DFT results

Within r²SCAN, a neutral Hf interstitial in Sc14HfTi [Amm2] (32-atom cell) is found to have a max. displacement of host atoms of 0.695 Å. A neutral lithium interstitial defect in ordered HfSe0.5Te1.5 [P-3m1] (36-site supercell) was studied in r²SCAN+D3(BJ), where its max. displacement of host atoms equals 0.069 Å. Within r²SCAN, a neutral carbon self-interstitial in Zr3AlC [Cmcm] (30-site supercell) is found to have a max. displacement of host atoms of 0.148 Å. A neutral hydrogen interstitial defect in Zr3C2 [R-3m] (35-site supercell) was studied in r²SCAN, where its max. displacement of host atoms equals 0.022 Å. A neutral Bi interstitial in PdSn6Bi2 [P31m] (27-atom cell) was studied in PBEsol, where its max. displacement of host atoms equals 1.268 Å. Within r²SCAN, a neutral Ti interstitial in Ba2ZrTiO6 [Fm-3m] (40-atom cell) is found to have a max. displacement of host atoms of 0.446 Å. A neutral Cu interstitial in Ca6FeN5 [P63/mcm] (24-atom cell) was studied in r²SCAN, where its max. displacement of host atoms equals 0.082 Å. A neutral carbon self-interstitial in Nb2CSe2 [P-3m1] (35-site supercell) was studied in r²SCAN+rVV10, where its max. displacement of host atoms equals 0.653 Å. Within r²SCAN, neutral phosphorus on the aluminum site (4-fold site) in Al2NP [Pmn21] (32-site supercell) is found to have a max. displacement of host atoms of 0.476 Å. Within r²SCAN, a neutral titanium self-interstitial in ScTi3 [P63/mmc] (24-site supercell) is found to have a max. displacement of host atoms of 0.478 Å. Within r²SCAN, a neutral hydrogen interstitial defect in GeSi5 [R3] (48-site supercell) is found to have a max. displacement of host atoms of 0.450 Å. A neutral boron interstitial defect in Ba6AgN [R-3] (32-site supercell) was studied in PBEsol, where its max. displacement of host atoms equals 1.207 Å. Within r²SCAN, a neutral Al interstitial in La3AgAl3Ge2 [P31m] (27-atom cell) is found to have a max. displacement of host atoms of 1.091 Å. A neutral germanium vacancy (site 4 of 5) in ordered Ge1.25Si1.75C [P1] (32-site supercell) was studied in r²SCAN, where its max. displacement of host atoms equals 2.177 Å. Within r²SCAN, a neutral copper interstitial defect in CsMnVCl6 [P312] (27-site supercell) is found to have a max. displacement of host atoms of 0.435 Å. A neutral barium self-interstitial in Ba3YFe2O9 [P-3m1] (30-site supercell) was studied in r²SCAN, where its max. displacement of host atoms equals 0.771 Å.